DFT results

crystal  case  functional  remark  result
CH2F2 adsorbed on bare monoclinic HfO2(-111)  coverage 0.76 per nm², intact  r2SCAN+rVV10  -  E$_{def}$,surf 0.11 eV; adsorbate deformation energy 0.04 eV; interaction energy between the deformed adsorbate and the deformed surface -1.03 eV; non-local van der Waals contribution to the adsorption energy -0.25 eV; zero-point vibrational energy difference upon adsorption 0.05 eV; ω$_{max}$ of the adsorbate (harmonic) 3159 1/cm
nitrogen atom adsorbed on the clean (100) facet of TaC  at an adsorbate coverage of 0.78 per square nanometre  r2SCAN+rVV10  -  E$_{def}$,surf 0.91 eV; interaction energy between the deformed adsorbate and the deformed surface -6.04 eV; non-local van der Waals contribution to the adsorption energy -0.09 eV; zero-point vibrational energy difference upon adsorption 0.11 eV; ω$_{max}$ of the adsorbate (harmonic) 1231 1/cm
TaCl$_{5}$/bixbyite-In$_{2}$O$_{3}$(111) (clean surface)  0.56 intact molecules per nm²  r2SCAN+rVV10  partly dissociated, with a bond stretched by over 18%; at best metastable, as a reacted form is lower in r2SCAN+rVV10  E$_{def}$,surf 1.06 eV; adsorbate deformation energy 2.15 eV; interaction energy between the deformed adsorbate and the deformed surface -6.28 eV; non-local van der Waals contribution to the adsorption energy -0.59 eV; zero-point vibrational energy difference upon adsorption 0.02 eV; ω$_{max}$ of the adsorbate (harmonic) 400 1/cm
dicobalt hexacarbonyl tert-butylacetylene adsorbed on amorphous Al2O3 with 7.2 F per nm²  0.45 intact molecules per nm²  r2SCAN+rVV10  one small patch, and a learned potential made the glass; the surface is metastable, as it has a lower form  E$_{def}$,surf 0.38 eV; adsorbate deformation energy 0.23 eV; interaction energy between the deformed adsorbate and the deformed surface -1.94 eV; non-local van der Waals contribution to the adsorption energy -0.66 eV
SiHCl3 adsorbed on Si(111), with one Cl on each top Si atom  coverage 0.87 per nm², intact  r2SCAN+rVV10  -  E$_{def}$,surf 0.00 eV; adsorbate deformation energy 0.00 eV; interaction energy between the deformed adsorbate and the deformed surface -0.29 eV; non-local van der Waals contribution to the adsorption energy -0.22 eV; zero-point vibrational energy difference upon adsorption 0.01 eV; ω$_{max}$ of the adsorbate (harmonic) 2300 1/cm
bare m-ZrO$_{2}$($\bar{1}$11) with adsorbed SiH$_{3}$Cl  0.75 intact molecules per nm²  r2SCAN+rVV10  at best metastable, as a reacted form is lower in r2SCAN+rVV10  E$_{def}$,surf 1.12 eV; adsorbate deformation energy 2.49 eV; interaction energy between the deformed adsorbate and the deformed surface -4.68 eV; non-local van der Waals contribution to the adsorption energy -0.35 eV; zero-point vibrational energy difference upon adsorption 0.05 eV; ω$_{max}$ of the adsorbate (harmonic) 2159 1/cm
SiH$_{2}$Cl$_{2}$ on the AlN(0001) surface with three F atoms per four top-layer Al  1.00 intact molecules per nm²  r2SCAN+rVV10  the slab has an unscreened polarization field; at best metastable, as a reacted form is lower in r2SCAN+rVV10; a bond of the surface opens  E$_{def}$,surf 1.04 eV; adsorbate deformation energy 0.10 eV; interaction energy between the deformed adsorbate and the deformed surface -2.73 eV; non-local van der Waals contribution to the adsorption energy -0.34 eV; zero-point vibrational energy difference upon adsorption 0.04 eV; ω$_{max}$ of the adsorbate (harmonic) 2353 1/cm
N$_{2}$O/GaN(0001) with OH and H$_{2}$O on the top-layer Ga atoms in a 3:1 ratio  0.95 intact molecules per nm²  r2SCAN+rVV10  the slab has an unscreened polarization field; the surface is metastable, as it has a lower form  E$_{def}$,surf 0.02 eV; adsorbate deformation energy 0.00 eV; interaction energy between the deformed adsorbate and the deformed surface -0.30 eV; non-local van der Waals contribution to the adsorption energy -0.13 eV; zero-point vibrational energy difference upon adsorption 0.02 eV; ω$_{max}$ of the adsorbate (harmonic) 2354 1/cm
HBr adsorbed on hydroxylated tetragonal SrTiO3(001), SrO-ended, with 3.3 OH that bridge two Sr and 3.3 lattice OH per nm²  coverage 0.83 per nm², intact  r2SCAN+rVV10  the real surface's reconstruction is left out; the surface is metastable, as it has a lower form; at best metastable, as a reacted form is lower in r2SCAN+rVV10  E$_{def}$,surf 0.01 eV; adsorbate deformation energy 0.00 eV; interaction energy between the deformed adsorbate and the deformed surface -0.41 eV; non-local van der Waals contribution to the adsorption energy -0.16 eV; zero-point vibrational energy difference upon adsorption 0.04 eV; ω$_{max}$ of the adsorbate (harmonic) 2528 1/cm
atomic N adsorbed on TiN(111), with a full layer of F in the places of the next N  coverage 1.08 per nm²  r2SCAN+rVV10  an idealized termination; a bond of the surface opens  E$_{def}$,surf 3.73 eV; interaction energy between the deformed adsorbate and the deformed surface -9.01 eV; non-local van der Waals contribution to the adsorption energy 0.05 eV; zero-point vibrational energy difference upon adsorption 0.10 eV; ω$_{max}$ of the adsorbate (harmonic) 813 1/cm
MoO2Cl2 adsorbed on bare TiC(100)  coverage 0.82 per nm², intact  r2SCAN+rVV10  -  E$_{def}$,surf 1.01 eV; adsorbate deformation energy 4.42 eV; interaction energy between the deformed adsorbate and the deformed surface -9.05 eV; non-local van der Waals contribution to the adsorption energy -0.60 eV; zero-point vibrational energy difference upon adsorption 0.04 eV; ω$_{max}$ of the adsorbate (harmonic) 836 1/cm
EtSH adsorbed on α-cristobalite SiO2(101) with 4.9 Si-H per nm²  0.61 intact molecules per nm²  r2SCAN+rVV10  -  E$_{def}$,surf 0.00 eV; adsorbate deformation energy 0.00 eV; interaction energy between the deformed adsorbate and the deformed surface -0.32 eV; non-local van der Waals contribution to the adsorption energy -0.20 eV